With r²SCAN, we obtain for Hf3Os2IrGe3 (space group Ima2) a net magnetization of 0.0 Bohr magnetons per atom. With r²SCAN, we obtain for NaTcO(PO<sub>4</sub>) (space group Pna2<sub>1</sub>) a net magnetization of 0.4 Bohr magnetons per atom. With r²SCAN+rVV10, we obtain for Bi<sub>2</sub>Th<sub>3</sub>Te<sub>5</sub> (space group I-43m) a net magnetization of 0.1 Bohr magnetons per atom. With r²SCAN, we obtain for HfFeCo (space group Imma) a net magnetization of 1.0 Bohr magnetons per atom. With PBE, we obtain for K<sub>4</sub>I<sub>3</sub>Cl (space group Pm-3m) a net magnetization of 0.0 Bohr magnetons per atom. Calculations on La<sub>2</sub>NiRhO<sub>6</sub> (space group P2<sub>1</sub>/c) with HSE06 yield a net magnetization of 0.0 Bohr magnetons per atom. Calculations on (CNCl)<sub>2</sub>(CO<sub>2</sub>) (space group C2/m) with r²SCAN+D4 yield a net magnetization of 0.0 Bohr magnetons per atom. With PBE, we obtain for EuMg<sub>2</sub> (space group P6<sub>3</sub>/mmc) a net magnetization of 0.0 Bohr magnetons per atom. With r²SCAN, we obtain for LaCoRuAs<sub>2</sub> (space group Cccm) a net magnetization of 0.0 Bohr magnetons per atom. With r²SCAN, we obtain for CsCo<sub>2</sub>In<sub>9</sub> (space group P6/mmm) a net magnetization of 0.0 Bohr magnetons per atom. Calculations on Rb2MnF5 (space group I4mm) with r²SCAN+U yield a net magnetization of 0.5 Bohr magnetons per atom. Calculations on IrSn (space group P2<sub>1</sub>3) with r²SCAN yield a net magnetization of 0.0 Bohr magnetons per atom. Calculations on Y<sub>3</sub>AuI<sub>3</sub> (space group P2<sub>1</sub>/m) with PBE yield a net magnetization of 0.0 Bohr magnetons per atom. Calculations on Ga<sub>5</sub>Al<sub>7</sub>O<sub>18</sub> (space group P1) with r²SCAN yield a net magnetization of 0.0 Bohr magnetons per atom. With r²SCAN+D4, we obtain for CON<sub>2</sub>S<sub>2</sub> (space group P2<sub>1</sub>/m) a net magnetization of 0.0 Bohr magnetons per atom. Calculations on FeInO<sub>2</sub>(OH)<sub>2</sub> (space group Cc) with r²SCAN yield a net magnetization of 0.0 Bohr magnetons per atom.